Simulation summary

Within GGA-PBE, Ag2MgSc in Fm-3m, No. 225 ((110) biaxial strain, ε = -3.6%) is found to have a calculated E_g of 0.00 eV.